First-principles data

## Ba4 Hf1 O8 Pd2 (I-4m2, tetragonal)
HSE06 hybrid DFT results
calculated E_g (direct): 2.27 eV
bandgap calculated with spin–orbit coupling (SOC): 1.78 eV
theoretical density: 7.26 g/cc
energy above the convex hull of competing phases: 31 meV atom⁻¹

## Mg2 Se4 Sn1 (Fd-3m, cubic)
r2SCAN+rVV10 results
total magnetic moment per atom: 0.00 μB per atom

## Al1 H1 O7 V2 (Cmmm, orthorhombic)
a fit to the RPA's screening (on r2SCAN's bands) results
inverse screening length: 1.13 Å⁻¹

## As2 Co1 Mn1(01-12) surface (P-3m1, trigonal)
r2SCAN meta-GGA results
work function: 4.75 eV

## Ge1 Pt3 Sm1 (P4/nmm, tetragonal)
r2SCAN meta-GGA results
remark: 4f moments left out
total magnetic moment per atom: 0.00 μB per atom

## As2 La3 O3 Sb1 Zn3 (C2/m, monoclinic)
HSE06 hybrid DFT results
cell volume per atom: 20.4 Å³/atom

## Co2 Gd2 I1 (P63/mmc, hexagonal)
r2SCAN meta-GGA results
remark: the magnetic order is undecided
total magnetic moment per atom: 0.00 μB per atom

## Al2 Lu1 O6 Y1 (Pmn21, orthorhombic)
r2SCAN meta-GGA results
shear modulus G: 126 GPa
Young's modulus: 317 GPa